{"compound": "a single Ru adatom on one layer of pseudomorphic Rh on Cu(111)", "method": "PBEsol", "remark": "the same calculation in r2SCAN+rVV10 missed its lab check on metal adatoms; functionals disagree on its spin; the added element's arrangement is assumed", "E_ad, free-atom reference (negative for exothermic adsorption) [eV]": -5.196}
{"compound": "W adatom on Mo(110)", "method": "r2SCAN+rVV10", "remark": "this method missed its lab check on metal adatoms", "E_ad, free-atom reference (negative for exothermic adsorption) [eV]": -6.472}